[r²SCAN] Ba3Ir2O9Sc (space group P63/mmc), neutral O vacancy, in the oxygen-rich limit: defect formation enthalpy ΔHf = 3.19 eV